Within HSE06 hybrid DFT, FeVO4 (space group Cc) is found to have a mean altermagnetic splitting in HSE06 of 0.105 eV.